As5ScY4 (space group I4/m, tetragonal), substitutional Hf on the Sc site, sublattice concentration 1/4
functional: DFT (PBEsol)
ΔE_sub: 0.49 eV

TaAlN2 (space group P3m1), (11-20) surface, 6.2 Å film
functional: AM05
calculated bandgap: 0.45 eV

Al8Nb23Re (space group I-4m2, tetragonal)
functional: SOGGA11
density of states within about 0.4 eV of the Fermi energy: 1.186 states/eV per atom

CuIn3Ir2Mg3 (space group P-62m, hexagonal), (10-10) face, thickness t = 6.6 Å
functional: r2SCAN meta-GGA
avg. NN distance r_NN: 2.669 Å
z_max − z_min of the slab's atomic positions: 5.212 Å
shortest interatomic distance: 2.646 Å

Cd2MgSe3 (space group C2, monoclinic)
functional: DFT (PBEsol)
remark: doubtful: a label or description may not fit the structure that was computed
mixing energy relative to CdSe and MgSe in the P3121 structure: 42.45 meV per atom

B2C8HgN8 (space group P-3m1, trigonal)
functional: DFT-LDA
heat of formation: 0.40 eV/atom

HgMg3Se4 (space group P-43m, cubic), substitutional Ga on the Hg site, sublattice concentration 1/4
functional: r2SCAN meta-GGA
ΔE_sub: 0.22 eV

CGe10Si5 (space group P1, triclinic), neutral missing Ge atom (site 4 of 10), 32 atoms per supercell
functional: rev-vdW-DF2
density of states within about 0.4 eV of the Fermi energy: 0.142 states/eV per atom

Al2CuGaHf3Rh2 (space group Amm2, orthorhombic), (010) face, thickness t = 12.4 Å
functional: DFT-LDA
density of states within about 0.2 eV of the Fermi energy: 0.596 states/eV per atom

Cu2GeTe3 (space group Cc), Ga substituting for Ge, 1 in 6
functional: WC
remark: doubtful: it includes the strain energy of another functional's geometry
ΔE_sub: -0.91 eV

CoNiP2Sr (space group I-4m2, tetragonal), (100) face, thickness t = 7.6 Å
functional: DFT (PBEsol)
electron work function: 3.91 eV

MgN2Zn2 (space group P-3m1, trigonal), (10-11) face, thickness t = 7.7 Å
functional: HSEsol
calculated min. direct gap: 1.445 eV

O4TiV (space group P2_1/m, monoclinic), (010) face, thickness t = 5.5 Å
functional: r2SCAN meta-GGA
largest on-site spin moment: 0.866 Bohr magnetons

IrIn3 (space group Pnma)
functional: SG4
remark: doubtful: it includes the strain energy of another functional's geometry
heat of formation: -0.19 eV/atom

Mg3Pt2Zr (space group Pmc2_1, orthorhombic)
functional: r2SCAN meta-GGA
lattice parameter along the a axis: 4.195 Å
lattice parameter b: 8.162 Å
length of lattice vector c: 6.539 Å

La8PdSn2 (space group C2/m, monoclinic), (001) face, thickness t = 6.4 Å
functional: AM05
remark: doubtful: it includes the strain energy of another functional's geometry
γ_surf: 0.98 J m-2